{"formula": "PbHg2ZnTe4", "sg": "P-4m2", "xc": "LDA", "remark": "without LO-TO splitting", "top zone-centre optical mode [1/cm]": 173}